{"formula": "BH₃* → BH₂* + H* on Mo(110) precovered with 10.7 F/nm²", "case": "lateral cell area: 1.12 nm²", "xc": "optB88-vdW//rev-vdW-DF2", "remark": "the same calculation in rev-vdW-DF2 missed its lab check on clean surfaces' barriers; the layer has a lower arrangement that the search missed; the layer rearranges into a higher form than its reference, and a lower one may exist", "change in apparent activation energy relative to the clean surface, both measured from the gas phase [eV]": 0.23}
{"formula": "the reaction CO2* → CO* + O* on Ru(0001) precovered with 11.8 O per nm²", "case": "1.02 nm² cell", "xc": "rev-vdW-DF2", "remark": "this method missed its lab check on clean surfaces' barriers; it binds differently on the clean surface", "change in apparent activation energy relative to the clean surface, both measured from the gas phase [eV]": 1.37}
{"formula": "reaction Rh(acac)(cod)* → Rh(CH3C(O)CHC(CH2)O)(cod)* + H* on Rh(111) precovered with 10.2 Si per nm²", "case": "1.57 nm² cell, acac: acetylacetonate, cod: 1,5-cyclooctadiene", "xc": "rev-vdW-DF2", "remark": "this method missed its lab check on clean surfaces' barriers; the barrier may be far too high, as the path may not begin at the reactant's lowest pose; only an estimate, as no saddle converged; it binds differently on the clean surface", "change in apparent activation energy relative to the clean surface, both measured from the gas phase [eV]": -0.07}